We ran r2SCAN+rVV10 with HSE06 band edges on In vacancy in In4AsP3 (space group Amm2) (site 2a at 0 0 0, in the growth that favours it most) (remark: further charges may be stable) and found that its defect formation energy at mid-gap is 2.34 eV. We ran r2SCAN+rVV10 on the (110) CdMg₃Se₄ surface (space group P4̄3m, #215) (Mg₂Se₂-terminated, with MgCdSe₂ beneath, from the bulk band edges) and found that its IP is 6.4 eV. We ran r2SCAN with HSE06 band edges on Ce(Zr) in reidite (zirconium silicate) and found that its emission bandwidth at 300 K for hole capture by a center of charge -1 is 0.63 eV. We ran r2SCAN with HSE06 band edges on Sb(Ge) in Ge₅Si₁₁ (space group Cm, #8) (2a (0.87, 0, 0.06), allowed μ_i giving the lowest defect ΔH_f) and found that its ΔE_f(q = +1) with the Fermi energy at the VBM is 0.20 eV and its ΔE_f(q = 0) with the Fermi energy at the VBM is 1.22 eV.